Crystal; Space group; Case; Method; Remark; ΔE relative to the R3 ordered structure (50% unlike pairs) [meV atom⁻¹]
SnSb₂O₆; R3, no. 146; R3 order with 35% unlike pairs; DFT (LDA); doubtful: it includes the strain energy of another functional's geometry; 4.303
ordered In₀.₅Al₁.₅O₃; R32, no. 155; R3 order with 38% unlike pairs; r²SCAN+rVV10; doubtful: it includes the strain energy of another functional's geometry; 4.725
LaY₃O₆; R3̄, no. 148; R3 order with 12% unlike pairs; DFT (r2SCAN); doubtful: it includes the strain energy of another functional's geometry; 8.266
ordered Al₀.₅In₁.₅O₃; R32, no. 155; R3 order with 38% unlike pairs; DFT (r2SCAN); -; 3.511